Simulation summary

According to revPBE+D3(BJ), the (11-20) surface of MgZnSSe in P3m1 (10.1 Å film) has an ionisation energy of 5.96 eV.